Simulation summary

formula & case & method & remark & transition-state level on the energy profile, with the gas-phase reactant as zero [eV] & ΔΔE_TS (covered − clean, each vs. gas phase) [eV] \\
\hline
the reaction MoO2Br2* → MoO2Br* + Br* on Mo(110) precovered with 10.7 H per nm² & 1.12 nm² cell & rev-vdW-DF2 & this method missed its lab check on clean surfaces' barriers; the layer rearranges into a higher form than its reference, and a lower one may exist & -4.16 & 1.02 \\